Simulation summary

formula	symmetry	case	theory	result
BaMoF6(11-20) surface	R-3m, no. 166	11.2 Å slab	DFT-r2SCAN	mean distance to the nearest neighbour 2.054 Å; distance between the film's outermost nuclei 10.14 Å; shortest distance between two atoms 1.913 Å
Y8Ag2Ga	-	(100)-oriented slab, ~8 Å thick, indexed on the ordered crystal's axes, outermost Ag replaced by Cu	WC	work function 2.46 eV
SbSeCl	-	Br-on-Cl substitution in a sheet, substituted fraction x = 1/12	DFT-r2SCAN	calculated widest gap near the Fermi level 1.552 eV; calculated gap between filled and empty levels 1.552 eV
TiV2WN2(010) surface	Imm2, no. 44	4.2 Å slab	v2-sregTM	work function 3.76 eV
MgPt4PdSb	P4/mmm	neutral Sb-on-Pt antisite, 28-atom cell	DFT-PBEsol	density of states within about 0.4 eV of the Fermi level 0.340 states/eV per atom
Co7Ni2AgCu2	Cm, no. 8	neutral Ag on the Ni site (next to 1 Ag, 7 Co, 3 Cu and 1 Ni), 36 atoms per supercell	DFT-r2SCAN	density of states within about 0.4 eV of the Fermi level 0.779 states/eV per atom; spin polarisation near the Fermi level -64.81 %; net spin moment of the cell 42.93 μB; largest spin moment on one atom 2.015 μB
ordered SnS0.5Se0.5	R3m, no. 160	-	DFT-HSE06	calculated widest gap near the Fermi level 0.215 eV; calculated gap between filled and empty levels 0.215 eV
Nb5Mo4	I4/mmm, no. 139	-	DFT-PBEsol	density of states within about 0.2 eV of the Fermi level 0.632 states/eV per atom